Computed values

With rev-vdW-DF2//r²SCAN+rVV10, we obtain for the removal of one surface atom as GaF3(g) on HF-modified GaN(0001) (3.8 HF adsorbed per nm², top Ga initially 75% OH-capped and 25% H2O-capped) (1.05 nm² cell) (remark: not checked against measurements; a rebuilt layer, which a real surface needn't reach; an upper bound; the polar slab has an unscreened field; the starting surface has a lower form) a ΔE_rem (minimum over sites found, any ligands supplied by the surface) of 2.59 eV.
With ωB97M-V/C-PCM//B3LYP-D4, we obtain for the aqueous cleavage of the Si-N bond of Si(OH)3-NH2 (a cluster model of silicon nitride) by water (helped by F⁻) (3 further explicit waters, etchant at 1 mol/L, associative path) (remark: this method missed its lab check; the change with temperature is unreliable; a lower path may exist; ωB97M-V's Si-N barriers are far below those from measured etch rates) a log10 k (Eyring, per bond, k in s⁻¹, 80 °C, 1 M etchant) of 2.9.
With PBE0-D3(BJ)//ωB97X-D3(BJ), we obtain for the reactant complex of the gas-phase oxidative addition Ni(CO)3 + Si2H6 → Ni(SiH3)2(CO)3 (singlet) (remark: not checked against measurements) an enthalpy relative to the separated reactants at 298 K of -43.1 kJ mol⁻¹.
With optB88-vdW//rev-vdW-DF2, we obtain for CH3CH2CH3 on Si-terminated Mo3Si(110) (remark: the same calculation in rev-vdW-DF2 missed its lab check on binding energies) a Gibbs free energy change on adsorption (harmonic) at 200 °C and 10 Pa of 0.65 eV, a Gibbs free energy change on adsorption (harmonic) at 300 °C and 10 Pa of 0.87 eV and a Gibbs free energy change on adsorption (harmonic) at 400 °C and 10 Pa of 1.08 eV.
Calculations on layered hexagonal AlN alloyed with La (16.7% of the cation sublattice), flat layers imposed (clamped to the wurtzite phase's (0001) plane at +1% biaxial strain, one quasi-random Al40La8N48 cell) with r2SCAN (remark: not checked against measurements) yield an a-axis lattice constant of 3.283 angstrom and a c of 5.041 angstrom.
Calculations on the 10 non-hydroxyl O atoms (those within 4 Å of the defect) at interstitial H (charge -1; as a hydroxyl; nearest metals In at 2.5 Å, In at 2.7 Å, Zn at 2.8 Å, In at 2.8 Å and In at 3.1 Å) in amorphous InGaZnO4 of low density (5.24 g/cm³) with r2SCAN (remark: not checked against measurements; a learned potential made the glass; metals trap two of the electrons, and in HSE06 such forms are almost never as stable as charge +1; includes a lasting rearrangement of the glass; without the cell's charged background, about 0.2 eV higher per unit of positive charge) yield an initial-state contribution to the mean oxygen 1s binding-energy shift from the same atoms in the absence of the defect of -0.20 eV.
With rev-vdW-DF2, we obtain for an ordered monolayer of the aminosilane C8H21NSi (O-H* + R-SiMe2(NMe2) → O-SiMe2R* + HNMe2, R = butyl) on (0001)-oriented α-Al2O3 with a hydroxylated surface (15.3 bridging OH sites/nm²) (2.04 molecules per nm², 2 per cell) a total number of gauche linkages in the tails of 0 per cell, a mean molecule–substrate bond count of 1 per molecule and a bond length ⟨r(Si_mol–O_surf)⟩ of 1.67 angstrom.
Calculations on a freestanding (100)-oriented film of GeO2 in the α-PbO2 structure (Pbcn, 5 cation layers thick) (indexed on a 4.3 × 5.3 × 4.8 Å cell, bare) with r²SCAN+rVV10 (remark: not checked against measurements; the k-mesh can miss a band edge) yield an Eea relative to the bulk conduction-band edge (mean of both sides) of 6.50 eV.
With r²SCAN with spin–orbit coupling + Boltzmann transport with a constant mean free path, we obtain for TiRuGe (Ima2) (r2SCAN structure, axes c < a < b) (remark: the same calculation in r2SCAN missed its lab check; so anisotropic that a polycrystal's value can lie far from the mean) a low-field Hall coefficient R0 for H ∥ a at T = 295 K of -3.05 ×10⁻¹⁰ m³/C, a weak-field ordinary Hall coefficient at 295 K with the magnetic field along the b axis of 10.4 ×10⁻¹⁰ m³/C, an initial slope dρ_H/dB of the ordinary Hall resistivity at 295 K for B ∥ c (negative if electron-like) of -12.4 ×10⁻¹⁰ m³/C and a direction-averaged initial slope dρ_H/dB of the ordinary Hall resistivity at 295 K (negative if electron-like) of -1.69 ×10⁻¹⁰ m³/C.
Calculations on SiH3N(CH3)2 on Si-terminated TaSi2(10-12) with detailed balance with unit sticking on optB88-vdW//rev-vdW-DF2 (remark: the same calculation in rev-vdW-DF2 missed its lab check on binding energies; some starts fell apart, so it may be short-lived) yield a log10 k_des(200 °C) in s⁻¹ of 3.9, a log10 k_des(300 °C) in s⁻¹ of 6.5 and a log10 k_des(400 °C) in s⁻¹ of 8.3.
Calculations on Pca2₁ HfO2 with Lu on 12.5% and Ta on 12.5% of the cation sites (stress-free, one quasi-random Hf24Lu4Ta4O64 cell, uniform polarization reversal with the polar and spacer layers swapping roles) with LDA (remark: not checked against measurements) yield an energy difference between the reversed and initial states at fixed dopant positions of -4.0 meV per formula unit and a Psp (half the switching charge along c) of 56.7 μC/cm2.
Calculations on O on N's site next to interstitial H in Si2N2O (Cmc21) (charge 0, C1 symmetry, atom: the defect's O, with 2 Si as neighbours) with r2SCAN yield a Si–O–Si bond angle of 129 degrees.